First-principles data

Q: What does MACE-MPA-0 (machine-learned potential) give for LaCo₂GeN [Cmcm, #63]?
A: The polycrystalline shear modulus in the Voigt-Reuss-Hill approximation is 55.30 GPa, the modulus of elasticity (Hill average) is 143.0 GPa, the Poisson's ratio (Voigt–Reuss–Hill average) is 0.293, the v_L (polycrystal) is 4.862 km/s, the transverse wave speed c_T in a polycrystalline solid is 2.630 km/s and the Θ_D (elastic) is 360.3 K.

Task: estimate the mBEEF result for a neutral Mg-site vacancy (11-fold site) in Mg₈Au₃Bi₂ [Cmmm, #65] (26-site supercell, all Δμ = 0 relative to the elemental phases) (remark: doubtful: it includes the strain energy of another functional's geometry).
Answer: defect formation enthalpy ΔH_f 1.40 eV

Q: What does DFT (PBEsol) give for a Sn substitutional on In in La₆In₂NO [Fm3̄m, #225] (1 out of 8) (remark: doubtful)?
A: The ΔE_sub is -0.78 eV.

Task: estimate the r2SCAN meta-GGA result for a vanadium substitutional on Ti in C54 titanium disilicide [Fddd, #70] (1 out of 12).
Answer: ΔE_sub 0.28 eV